Computed values

| Compound | Symmetry | System | Method | Computed direct band gap [eV] |
|---|---|---|---|---|
| Ag2HfCl6 | No. 162 | 2D slab, layer count 1 | r2SCAN+D3(BJ) | 3.159 |
| NaAlSe2(110) slab | No. 122 | slab thickness = 7.0 Å | HSE06 hybrid DFT | 3.614 |
| NbSe2Cl2 | No. 2 | - | GW (G₀W₀@PBE) | 1.908 |
| RbHgTlCl6(11-20) slab | No. 149 | slab thickness = 3.4 Å | HISS | 4.727 |